## ordered PtPdGe₀.₅Si₁.₅ (space group Pm, monoclinic), -1% biaxial strain parallel to (001)
PBEsol results
longest distance from Pt to its first shell of neighbours: 2.949 Å
strain normal to the (001) plane: 1.042 %